Formula, System, Method, Remark, Standard deviation of the site-resolved formation energy at the valence band maximum (q = +2) [eV]
self-trapped holes (a peroxide at charge +2) in amorphous InGaZnO4 (cooled at 270 K/ps), "Fermi level at the conduction band minimum, against the perfect film", HISS, "a learned potential made the glass; not checked against measurements, and a related check on crystals missed", 0.46